We ran PET-MAD-S 1.6+D3(BJ) (machine-learned potential) on a sheet of Hf2Pt2SeS7 and found that its mixing energy relative to isostructural HfPtSe4 and HfPtS4 sheets is -15.64 meV per atom.